Computed values

ωB97X-D3(BJ) predicts that the first-order saddle point on the gas-phase protolysis pathway from Rh(OH)2Cl + H2O to Rh(OH)3 + HCl (singlet path) has a H-Cl distance (forming bond) of 1.41 Å and a H-Cl Mayer bond order (forming bond) of 0.71.